Calculated properties

| crystal | space group | system | method | remark | result |
|---|---|---|---|---|---|
| Ti₂ZrMo₂ | #166 | - | EAM (force field) | without LO-TO splitting | highest-frequency Γ mode without LO–TO splitting 278 cm^-1 |
| Hg₄Cu₄As₃P | #107 | - | GGA-PBEsol | - | E_form 0.12 eV per atom |
| Cu₂SnGeO₆ | #25 | - | MS0 | not the ground state; doubtful: it includes the strain energy of another functional's geometry | E_form -1.25 eV per atom |
| ZrTiSnS₆ | #156 | - | r²SCAN | doubtful: it includes the strain energy of another functional's geometry | E_form -1.27 eV per atom |
| SrPbHf₂O₆ | #44 | - | r²SCAN | - | maximum distance from Pb to its first-shell neighbors 2.660 Å |
| Pt₃Al | #140 | - | HISS | - | atomic volume 14.5 A^3/atom |
| KCl₃ | #166 | - | HSE | - | maximum zone-centre phonon frequency ω_max of the modelled cell 285.8 cm^-1 |
| Al₅PN₂Sb₂ | #44 | - | r²SCAN | - | E_form -0.42 eV per atom |
| Mg3ZnO4 | Cmmm | +3.6% biaxial strain in the (001) plane, other dimensions held | WC | - | computed direct band gap 2.914 eV |
| CaMnAs | P4/nmm | on the lattice of BaMnAs | rVV10 | - | D(E) averaged from about 0.2 eV below to about 0.2 eV above EF 0.472 states/eV per atom; electron spin polarization in an energy window around EF -31.62 %; largest local magnetic moment (spin contribution) 2.052 μB |
| TaRh2Al | I4/mmm | - | optPBE-vdW | doubtful: it includes the strain energy of another functional's geometry | E_form -0.73 eV per atom |
| K2PdO3 | C2/m | - | SevenNet-0 (machine-learned potential) | - | atomic volume 14.9 A^3/atom |
| CaFe₂SiP | #107 | - | HSE | - | atomic volume 14.5 A^3/atom |
| Ag2InAlS2Se2 | C2 | - | PET-OMat-S (machine-learned potential) | - | bulk modulus B0 51 GPa |
| Pd₅Pt₃Si₄ | #121 | - | HSE | - | bulk modulus B0 193 GPa |
| KTlSeS | #46 | - | GGA-PBEsol | doubtful | static k value 12.6 |
| Be2SbN3 | Cmc21 | - | r²SCAN | without LO-TO splitting | highest-frequency Γ mode without LO–TO splitting 770 cm^-1 |
| NaCaCdBi | #216 | - | PET-OMAD-S (machine-learned potential) | - | atomic volume 27.3 A^3/atom |
| TaIrNi | #44 | - | GGA-PBEsol | - | atomic volume 14.1 A^3/atom |
| TaPtAl | #107 | - | HSE | - | single-crystal elastic constant C13 156.8 GPa; single-crystal elastic constant C33 313.8 GPa; single-crystal elastic constant C44 142.1 GPa; Poisson's ratio from the Hill-averaged bulk and shear moduli 0.302; polycrystalline longitudinal sound velocity 4.865 km/s; aggregate shear-wave velocity VS 2.592 km/s |
| AlMoSiN | P63mc | - | MS2 | doubtful: it includes the strain energy of another functional's geometry | E_form 0.03 eV per atom |
| Cd2Zn2Se3Te | R3m | - | GGA-PBEsol | without LO-TO splitting | highest-frequency Γ mode without LO–TO splitting 224 cm^-1 |
| BaPd₂Si | #166 | in the BaPd₂Ga lattice | HSE | - | D(E) averaged from about 0.2 eV below to about 0.2 eV above EF 0.511 states/eV per atom; average Fermi velocity 6.456 10⁵ m/s |
| Hg₅S₃SeTe | #44 | - | GGA-PBEsol | metallic, and in good metals electrons carry most of the heat; the lattice part leaves out scattering by electrons, so may be too high | lowest q = 0 optical phonon frequency ν_opt (minus sign if imaginary) 13.36 cm^-1; lattice thermal conductivity at 300 K, averaged over x, y and z 0.525 W m-1 K-1; isotopically pure lattice thermal conductivity κ_pure at 300 K, averaged over x, y and z 0.527 W m-1 K-1 |